Simulation summary

Ir2S3 [R-3c] (T/K = 300) was studied in DFT-r2SCAN, where its intragranular κ_lat along the a axis (grain size 100 nm) equals 14 W/(m·K), its single-grain lattice thermal conductivity κ_l (b axis, 100 nm grain) equals 14 W/(m·K) and its lattice thermal conductivity along the c axis within a single 100 nm grain equals 13 W/(m·K). Within DFT-r2SCAN, ZnScGaO4 [Imma] (at 600 K) is found to have an intragranular κ_lat along the a axis (grain size 100 nm) of 4.1 W/(m·K), a single-grain lattice thermal conductivity κ_l (b axis, 100 nm grain) of 4.5 W/(m·K) and a lattice thermal conductivity along the c axis within a single 100 nm grain of 3.9 W/(m·K).